## clean Ru(0001) vs. amorphous SiO2 with 4.1 OH/nm², initial uptake of MoCl5 after the inhibitor trimethoxy(propyl)silane (100 Pa; a full layer wherever it stays), gas-phase precursor at a pressure of 10 Pa
transition-state theory on r²SCAN+rVV10 (no better than guessing on published processes) results
remark: this method missed its lab check on sticking probabilities; first steps on ideal surfaces, not a film's selectivity; one patch of a glass that a learned potential made; the slab has a lower form; this approach missed its lab check on selectivity; uptake on Ru(0001) may be too high; uptake on SiO2 may be too low
log10 of the uptake rate on Ru(0001) over that on SiO2 (250 °C): 1.0
log10 of the uptake rate on Ru(0001) over that on SiO2 (400 °C): 1.8
log10 of the uptake rate on Ru(0001) over that on SiO2 (550 °C): 2.2